Crystal & Space group & Case & Theory & Remark & Result \\
\hline
zinc-blende SiGe & F-43m & Rh on Si's site, an ordered alloy, net spin 0 μB at charge +1 and 1 μB at charge 0 & hybrid DFT (HSE06) & the same atoms are lower as another defect; such values missed their lab check & emission bandwidth at 0 K for electron capture by a center of charge +1 0.09 eV; emission FWHM at 0 K for hole capture in charge state 0 0.10 eV \\
single sulfur solute atom on a substitutional site 4.4 Å below the (110) surface of tungsten & - & - & rev-vdW-DF2 & - & height h of S above the top atoms of the bare surface -4.79 Å; off-center displacement of S 0.49 Å; S–W NN distance 2.45 Å; atoms-in-molecules (AIM) charge of sulfur -0.88 e; largest host-lattice atomic displacement u$_{max}$ 0.06 Å \\
thermal atomic layer deposition of Al$_{3}$Sc from ScCl$_{3}$, followed by Al(CH$_{3}$)$_{2}$Cl and then H$_{2}$, on the mixed Al/Sc-terminated Al$_{3}$Sc(111) surface & - & doses: 10 Pa for 2 s then 100 Pa for 10 s then 100 Pa for 10 s, with 5 s purges & a mean-field microkinetic model on RPBE//rev-vdW-DF2 (worse than guessing on published processes) & this model missed its lab check; saturation is unsure, as dense layers rebuild the surface; no growth of Al3Sc, with solid C favoured; that may be false, as this functional puts deposition too far uphill & net growth per cycle (GPC) of Al at 300 °C 0.79 atoms/nm²; net growth per cycle (GPC) of Sc at 300 °C 0.089 atoms/nm² \\
an O vacancy near the interface of amorphous Al2O3 on amorphous InGaZn4O7 & - & 0.2 Å into the amorphous InGaZn4O7 from interface 2, at a site bonded to 1 Al + 1 In + 1 Zn & HISS & one site in one model; a lower structure may be missing; the same calculation in HSE06 missed its lab check & effective correlation energy U_eff at charge state +1 -0.96 eV \\
amorphous In-Ga-O with In:Ga = 1:1 & - & In atom (with a share of the trapped electrons; neighbours O at 2.10, 2.20, 2.23 and 2.45 Å; nearest metal In at 2.93 Å; 1.74 Å from the defect) at an O vacancy holding one H (charge -1; as H on metal; the missing O was bonded to 3 In; nearest metals In at 1.7 Å, In at 1.9 Å, In at 2.4 Å, Ga at 3.4 Å and In at 3.4 Å) & HSE06 on r²SCAN geometries & such values missed their lab check, which had only other elements; a learned potential made the glass; metals trap two of the electrons, and in HSE06 such forms are almost never as stable as charge +1 & ¹¹⁵In C_Q 314 MHz; electric field gradient asymmetry parameter 0.12 \\
BaSn$_{3}$ & #194 & r2SCAN-optimized geometry & DFT (r2SCAN) & - & product of bulk resistivity and electron mean free path for current along a, with constant mean free path 50.2 ×10⁻¹⁶ Ω m²; (ρ₀λ)_c, constant mean free path 8.49 ×10⁻¹⁶ Ω m²; constant-mean-free-path ρλ (harmonic mean over the three principal axes) 19.0 ×10⁻¹⁶ Ω m² \\
Mo(C6H6)2 adsorbed on Si-terminated Mo3Si(110) & - & - & r²SCAN+rVV10//rev-vdW-DF2 & the same calculation in rev-vdW-DF2 missed its lab check on binding energies & harmonic Gibbs free energy of adsorption at 10 Pa and 200 °C 0.15 eV; harmonic Gibbs free energy of adsorption at 10 Pa and 300 °C 0.40 eV; harmonic Gibbs free energy of adsorption at 10 Pa and 400 °C 0.64 eV \\
the reaction SiN* → N* + Si* on Si-terminated tetragonal WSi2(112) & - & - & harmonic transition-state theory on optB88-vdW//rev-vdW-DF2 & the same calculation in rev-vdW-DF2 missed its lab check on barriers; the saddle has no imaginary mode on a rigid slab & log10 of the site-normalized backward rate constant in s⁻¹ at unit coverages, 300 °C 8.5 \\
scandium-doped wurtzite GaN (8.33% of cation sites) & - & (0001) thin film under -2% biaxial strain, one quasirandom Ga$_{44}$Sc$_{4}$N$_{48}$ supercell, monodomain state & DFT (PBEsol) & not checked against measurements & elastic modulus C11 347 GPa; elastic modulus C12 156 GPa; elastic modulus C13 113 GPa; elastic modulus C33 378 GPa; elastic modulus C44 79 GPa \\
Pd$_{2}$Al$_{3}$ & #164 & Pd self-interstitial (Pd$_{\mathrm{i}}$) & DFT (PBEsol) & the same calculation in r2SCAN missed its lab check on diffusion in compounds & E$_{m}$ in the basal plane 2.08 eV; Q⊥c (formation plus migration), stoichiometric crystal at 300 °C 2.56 eV \\
single Zn impurity in organosilicate low-k glass (SiCOH) with one methyl group for each three Si & - & charge state 0, averaged over the lowest-energy site in each cell & HSE06 on r²SCAN geometries & not checked against measurements; the glass is a bond-switching model & E$_{sol}$ vs. isolated Zn atom 0.06 eV \\
an extra Cu atom in amorphous Ge2As3Se5 & - & charge +1, mean over cells & DD-PBE0 on r²SCAN geometries & not checked against measurements; a learned potential made the glass; the guest binds to a flaw of the glass in some cells & ΔE‡ for 10 Å migration from the lowest-energy site 0.86 eV \\
decomposition of surface-bound CH$_{3}$OH to surface-bound CH$_{3}$ and OH on aluminum-terminated RuAl(100) & - & - & rev-vdW-DF2 & not checked against measurements & reaction energy with each species adsorbed separately -1.67 eV \\
the reaction CH2C(CH2)N* → CH2CN* + CH2* on Ni/Si-terminated NiSi(111) & - & - & harmonic transition-state theory on rev-vdW-DF2 & this method missed its lab check on barriers; the surface itself rearranges & log10 k$_{fwd}$ (s⁻¹) at 200 °C -6.8; log10 k$_{fwd}$ (s⁻¹) at 300 °C -3.3; log10 k$_{fwd}$ (s⁻¹) at 400 °C -0.8; log10 of the site-normalized backward rate constant in s⁻¹ at unit coverages, 300 °C -1.6 \\
pristine Cu(111) & - & reaction RuCp2 → C10H9Ru* + H* (by C-H scission; RuCp2 = bis(cyclopentadienyl)ruthenium) at a full inhibitor layer of 3-hexyne (bound by hexyne → C6H9* + ½ H2; 2.7 per nm²), 1.48 nm² surface unit cell & r²SCAN+rVV10 & an unconfirmed saddle; the inhibitors move aside, over an unknown barrier & C–H distance of the forming or breaking bond in the activated complex 1.75 Å; H–Cu distance of the forming or breaking bond in the activated complex 1.55 Å; C–Cu distance of the forming or breaking bond in the activated complex 2.07 Å \\
gas-phase dissociation ZnEt2(OMe2)⁻ (in loosely held pieces) → ZnEt(OMe2) + C2H5⁻ & - & - & ωB97M-V//ωB97X-D3(BJ) & not checked against measurements; more diffuse functions might bind the anion more; the ion is at best metastable; a dipole-bound anion wouldn't show in this basis & D(0 K) 2.59 eV \\
α-AlF3(01-12) at its sixfold site & - & ligand transfer F* + SiCl4 → Cl* + SiFCl3, which hands Cl to a top Al atom (originally bonded to 6 F), 1.92 nm² cell & r²SCAN+rVV10 & - & d(Cl–Al) of the new bond in the product 2.14 Å \\
solid Hf(C7H13N2)2(NMe2)2 (C7H13N2 has SMILES CN=C(C)C=C(C)[N-]C) & - & hypothetical molecular crystal built by substitution into the Zr analogue's structure, P21/c, 4 f.u. per primitive cell & rev-vdW-DF2 & - & mass density 1.623 g/cc; lattice parameter along the unique axis 13.149 Å \\
zircon-type HfSiO$_{4}$ & - & substitutional Sb on the Si site (Sb$_{\mathrm{Si}}$) & DFT (r2SCAN) & - & number of unpaired electrons in the +1 charge state 0.0; number of unpaired electrons in the 0 charge state 1; number of unpaired electrons in the -1 charge state 0.0; Sb local moment for q = 0 (PAW sphere) 0.25 μB \\
methylated amorphous SiO2 (a model of SiOCH), with 2.8 Si-CH3 and 1.4 OH per nm² & - & reaction O-H* + Ru(chd)(CO)3 → O-Ru(CO)3(chd·H)* (Ru(chd)(CO)3 = tricarbonyl(1,3-cyclohexadiene)ruthenium) at a full inhibitor layer of butylphosphonic acid (bound by BuPO3H2 + OH* → PC4H10O3* + H2O; 0.7 per nm²), 1.45 nm² cell, gas at 10 Pa & transition-state theory on HSE06-D3(BJ)//r²SCAN+rVV10 & not checked against measurements; a higher saddle may lie on the way; an unconfirmed saddle; one patch of a glass that a learned potential made; the product can fall back, so it assumes a further step that takes 1 s; the slab may have a lower form; with estimated vibrations & log10(r$_{net}$ / s⁻¹) per site at 150 °C, competing reactions neglected -38.2; log10(r$_{net}$ / s⁻¹) per site at 250 °C, competing reactions neglected -33.9; log10(r$_{net}$ / s⁻¹) per site at 350 °C, competing reactions neglected -31.0 \\
Ta & Im-3m & free-standing 0.67 nm thick (111) film, 7 atomic layers & RPBE on rescaled r²SCAN geometries & not checked against measurements & per-atom excess energy E$_{exc}$ vs. bulk (0 K) 0.906 eV atom⁻¹; surface excess energy based on nominal area at 0 K 2.63 J m-2 \\
m-HfO$_{2}$ (P21/c) & - & -2% biaxial strain relative to the polar phase's (101) plane, lowest-energy orientation for this phase & r²SCAN+rVV10 & not checked against measurements; the monoclinic phase is strongly distorted & shortest edge length of the pseudo-cubic unit cell 4.918 Å; length of the middle pseudocubic axis 5.176 Å; long-axis lattice parameter of the pseudocubic cell 5.470 Å \\
Σ53 (720)[001] symmetric tilt grain boundary in diamond-cubic Si & - & - & DFT (r2SCAN) & - & shortest Si-Si distance 2.29 Å \\
TiTaN$_{2}$ & #141 & Cu$_{\mathrm{i}}$ migration, alloy with ordered site occupancies & HSE06 on r²SCAN geometries & not checked against measurements; a hybrid on so coarse a k-mesh is unreliable in a metal & E$_{m}$ along [100] 0.93 eV \\